K2UO4(0 0 1) surface (I4/mmm, No. 139), sites: 1 by RPA, on RPBE's structures => adsorption energy of CO in the RPA -0.10 eV
MnIr3 (P63/mmc, No. 194) by r2SCAN, from the Fermi surface => mean plasma frequency 3.12 eV
Zr2PtAl3 (R-3m), (11-20) surface by r2SCAN => work function 4.2 eV
tetradymite-type Bi2Te2Se (R-3m), interstitial C by the study of a defect (r2SCAN+rVV10, against HSE06's band edges) => defect's formation energy in mid-gap, under the growth that favours it 4.48 eV, interstitial's formation energy in mid-gap, from its element 4.48 eV
orthorhombic Ca2Si (Pnma) by HSE06 => computed band gap 0.7 eV; vs experimental value: band gap = 0.9 eV (298 K, from conductivity slope or optical absorption edge, not stated which)
YNb2O5N(2 0 1) surface (Pnma, No. 62) by r2SCAN => ionization energy 5.5 eV
Dy3Hg5In(10-10) surface (P63/mcm, No. 193) by r2SCAN => adsorption energy of whole H2 in r2SCAN -0.23 eV
weberite Na2NiCrF7 by r2SCAN+U => formation energy -2.9 eV/atom
As2Te2Se (R-3m) by HSE06 => computed least direct gap 0.94 eV
MgZn2As2 (P-3m1) by r2SCAN+rVV10 => electrons' distance to the next band at their edge 1.44 eV, holes' least distance to the next band, among the states near their edge 0.00 eV, hole mass in the lightest direction 0.66 mₑ, hole mass in the heaviest direction 1.10 mₑ, distance from the holes' edge to the other spin's 0.00 eV, holes' distance to the next band at their edge 0.00 eV
pucherite (BiVO4) by HSE06, of the electrons alone, at long wavelengths => birefringence 0.079, refractive index 2.240; vs experimental value: refractive index = 2.41 (pucherite, at 671 nm, least principal value)
TiTaMo (C2/m, No. 12) by r2SCAN => bulk modulus 190 GPa
Hf4ZrC4(0 0 1) surface (C2/m, No. 12) by r2SCAN => surface energy 2.3 J/m2
AlGeTe3 (P-31m) by the study of doping limits (r2SCAN+rVV10, against HSE06's band edges) => p-type doping limit above the valence-band top 0.17 eV
GdNiGa5 (P4/mmm, No. 123) by r2SCAN => bulk modulus 88 GPa
K2MgMo2O8·2H2O (P-1) by r2SCAN+rVV10 => bulk modulus 40 GPa